Computed values

formula & space group & theory & ΔE$_{f}$ [eV per atom] \\
\hline
cubic YHfPdCu & F-43m, cubic & r2SCAN+D3(BJ)-ATM & -0.37 \\
monoclinic Ba$_{2}$CN$_{2}$BrI & Cm, monoclinic & PBEsol & -1.44 \\